DFT results

| compound | space group | system | functional | remark | result |
|---|---|---|---|---|---|
| MnZnSiO$_4$ | #63 | - | r²SCAN+U | without LO-TO splitting | ω$_{max}$(Γ) 940 1/cm |
| FeCu$_4$Ge$_2$S$_7$ | #5 | Fe 2p3/2 core electrons | hybrid DFT (HSE06) | - | binding energy relative to the valence band maximum 705.34 eV |
| UCa$_3$O$_6$ | #14 | - | DFT (r2SCAN) | - | hole Fröhlich parameter α$_h$ 5.76; effective LO phonon energy ħω_LO 51 meV |
| double perovskite InSr$_2$SbO$_6$ | - | free holes | HSE06 + SOC | - | Seebeck coefficient α for a doping density of 1e+18/cm³ at 300 K 678 uV/K; Seebeck coefficient α for a doping density of 1e+19/cm³ at 300 K 480 uV/K; Seebeck coefficient α for a doping density of 1e+20/cm³ at 300 K 286 uV/K; Seebeck coefficient α for a doping density of 1e+21/cm³ at 300 K 122 uV/K |
| Ag3TaTe2Se2 | Cmm2 | - | r²SCAN + SOC | - | intrinsic σ/τ along the a axis at 900 K 0.0013 ×10¹⁸ per Ω m s; undoped conductivity σ along lattice vector b divided by scattering time τ at 900 K 0.0011 ×10¹⁸ per Ω m s; σ$_c$/τ (undoped, 900 K) 0.00092 ×10¹⁸ per Ω m s |
| Zr$_7$Ba$_2$O$_{16}$ | #148 | free holes | HSE06 + SOC | - | Seebeck coefficient α for a doping density of 1e+18/cm³ at 300 K 637 uV/K; Seebeck coefficient α for a doping density of 1e+19/cm³ at 300 K 439 uV/K; Seebeck coefficient α for a doping density of 1e+20/cm³ at 300 K 242 uV/K; Seebeck coefficient α for a doping density of 1e+21/cm³ at 300 K 88 uV/K |
| RuLu$_6$O$_{12}$ | #148 | - | DFT (r2SCAN) | - | rms atomic displacement of lutetium per Cartesian direction at 298 K 0.067 angstrom; rms atomic displacement of ruthenium per Cartesian direction at 298 K 0.055 angstrom; rms atomic displacement of oxygen per Cartesian direction at 298 K 0.079 angstrom |
| GdFeO3-type VTmO$_3$ | - | - | r²SCAN+U and HSE06 | - | ω$_{LO}$,max 750 1/cm |